Calculated properties

YNiO3 (yttrium nickelate) in Pnma, no. 62, (100) surface, 8.2 Å film by hybrid DFT (HSE06) -> magnetic moment per atom 0.2 Bohr magnetons per atom
Pt7Ni5 in P2/m, neutral Pt vacancy (next to 5 Ni and 7 Pt), 24-atom cell by r2SCAN+rVV10 -> DOS near EF (about ±0.4 eV) 0.976 states/eV per atom, DOS spin polarization near EF -49.88 %, net μ_spin per cell 13.74 Bohr magnetons, maximum local spin moment 1.054 Bohr magnetons